DFT (r2SCAN) predicts that orthorhombic Cs2AuAs [Cmcm] (+1.5% equibiaxial strain in (001), other strain components zero) (remark: doubtful) has a static dielectric constant of 13.0.

DFT (r2SCAN) predicts that triclinic Mg2Zn4Se4STe [P1] has a static dielectric constant of 8.7.

r²SCAN+D3(BJ)-ATM gives orthorhombic Ca2HgF6 [Immm] a static dielectric constant of 8.1.

DFT (PBEsol) gives tetragonal CsRbCa2Sb2 [P4mm] a static dielectric constant of 11.7.